DFT results

[DFT (PBE)] B8La in R-3m: E_f = -0.08 eV/atom
[DFT (PBE)] CuSb2Sr in P4/nmm: E_f = -0.51 eV/atom